First-principles data

Q: What does r2SCAN+rVV10 give for PbSnGeSe₃ [P3m1, trigonal]?
A: The net spin moment is 0.00 μB/atom.

Task: estimate the r2SCAN result for the lutetium magnesium titanium oxide Lu₂MgTiO₆ [P2₁/c, monoclinic].
Answer: ΔHf -3.56 eV per atom